When Na2Tl3PuO6 (C2/m) is calculated with r2SCAN, the electron mass (along b) is 1.9 m_e, the electron mass (at 7° from a) is 3.6 m_e and the electron mass (at 7° from the normal to the ab plane) is 6.0 m_e.
We ran r2SCAN on BaMnAl4 (Pmma) and found that its mean Bader basin volume (Ba) is 28.8 Å³, its mean Bader basin volume (Mn) is 27.0 Å³ and its mean Bader basin volume (Al) is 18.6 Å³.
We ran r2SCAN on ScPd5Se (P4/mmm) and found that its elastic constant (C11) is 190 GPa, its elastic constant (C12) is 122 GPa, its elastic constant (C13) is 120 GPa, its elastic constant (C33) is 178 GPa, its elastic constant (C44) is 59.6 GPa and its elastic constant (C66) is 65.1 GPa.
We ran r2SCAN with spin–orbit coupling on Cd2GeS4 (I-42m, no. 121) and found that its valence spin splitting is 0.00 meV, its valence spin splitting coefficient α is 0.08 eV Å and its conduction spin splitting is 0.00 meV.